- In3GaAsPSb2 (Cm): DFT-HSE06 theoretical bandgap 0.18 eV
- monoclinic In3GaSe3S (Cm): rVV10 theoretical bandgap 0.15 eV
- tetragonal Ga4As2BiP (I-4), -0.8% (110) biaxial strain: HSE12s theoretical bandgap 0.81 eV
- cubic InAl3As4 (P-43m), uniaxial strain ∥ [001]: -0.8%: DD-r²SCANH theoretical bandgap 2.21 eV
- orthorhombic ScTiIr2 (Cmmm): DFT-HSE06 theoretical bandgap 0.00 eV
- monoclinic Ga3Al2As3P2 (Cm), +2.25% shear deformation between [001] and [010]: r²SCAN+D3(BJ)-ATM+SOC theoretical bandgap 1.61 eV
- orthorhombic KGaS3 (Cmc21): BEEF-vdW theoretical bandgap 1.13 eV
- orthorhombic NbCrCo (Imma), 12 GPa: DFT-HSE06 theoretical bandgap 0.00 eV
- orthorhombic Nb8Tl (Fmmm), cell parameters taken from Nb8Al: DFT-r2SCAN theoretical bandgap 0.00 eV
- tetragonal Na6S2Se (I4/mmm): DFT-HSE06 theoretical bandgap 3.24 eV
- monoclinic SrIn4Bi2 (C2/m): WC theoretical bandgap 0.00 eV
- rhombohedral Cd4N2BrI (R-3m), cell parameters taken from Ca4N2BrI: DFT-r2SCAN theoretical bandgap 0.00 eV